| crystal | case | method | remark | shortest bond from adsorbate Rh to surface Al [Å] | shortest bond from adsorbate Rh to surface Rh [Å] | shortest bond from adsorbate C to surface Rh [Å] | longest Rh-C bond length within the adsorbate [Å] | longest C-C bond length within the adsorbate [Å] | C-O bond length within the adsorbate [Å] |
|---|---|---|---|---|---|---|---|---|---|
| Rh(CH$_2$CHCH$_2$)(CO) adsorbed on (110)-oriented, Al/Rh-terminated RhAl after prior adsorption of 4.9 AlCl per nm² | lateral cell area: 1.01 nm² | rev-vdW-DF2 | an adsorbed state may be short-lived | 2.54 | 2.99 | 2.20 | 2.50 | 1.48 | 1.15 |